{"compound": "MoS2", "system": "sheet, -1.6% uniaxial strain in its plane, at right angles to a shortest lattice vector", "method": "DFT-PBEsol", "min. optical phonon freq. at Γ (imag. as negative) [cm^-1]": 285.8}
{"compound": "AlGa3Sb4", "space_group": "P-43m, No. 215", "system": "-1.2% uniaxial strain along [111]", "method": "DFT-PBE", "a-axis lattice constant [Å]": 6.205, "theoretical density [g/cc]": 5.027, "average nearest-neighbor distance [Å]": 2.676, "shortest Sb nearest-neighbour distance [Å]": 2.675, "maximum first-shell Sb–neighbour separation r_max [Å]": 2.692, "average strain perpendicular to the loading direction [%]": 0.268}